{"compound": "yuanjiangite (AuSn)", "method": "GGA-PBEsol", "calculated band gap [eV]": 0.00, "lab value": "band gap 0 eV (B8_1, a metal, no gap)"}
{"compound": "B1 YN (110)", "system": "8.6 Å thick", "method": "revPBE", "calculated band gap [eV]": 0.00, "lab value": "bulk YN (Fm-3m): band gap 1.5 eV"}
{"compound": "AlGaCu (110)", "space_group": "F-43m, no. 216", "system": "12.2 Å thick", "method": "GGA-PBEsol", "calculated band gap [eV]": 0.00}
{"compound": "Ba2Ag2PBi (11-20)", "space_group": "P-6m2, no. 187", "system": "7.1 Å thick", "method": "GGA-PBEsol", "calculated band gap [eV]": 0.00}